1. NbSn(1 0 0) (space group P2_13): r2SCAN (remark: on (100), N next to Nb and Sn, H to Nb) r2SCAN energy of NH3 fragments coadsorbed on neighboring sites -1.34 eV
2. ZnAlON(1 2 0) (space group Pmc2_1): r2SCAN γ_surf 1.9 J/m²
3. MnFe3Al4 (space group I4/mmm): r2SCAN total magnetic moment per atom 0.7 μ_B/atom
4. ZnHfO3 (space group R-3c): HSE06 theoretical minimum vertical gap between the valence and conduction bands 5.24 eV, mass per unit volume 8.17 g/cm³, decomposition energy ΔEd (compound minus competing phases) 80 meV atom⁻¹
5. Y6WO12 (space group R-3): r2SCAN E_f -3.6 eV atom⁻¹; vs experiment: formation enthalpy = -6694 kJ/mol
6. orthorhombic LaLuO3: HSE06 theoretical minimum vertical gap between the valence and conduction bands 6.33 eV; vs experiment: optical gap = 5.6 eV (perovskite)
7. LuScSiO5 (space group C2/c): HSE06 theoretical minimum vertical gap between the valence and conduction bands 6.31 eV
8. ZrTiN2(10-14) (space group R-3m), sites: 1: RPA, on RPBE's structures E_ads(F) from the RPA -2.12 eV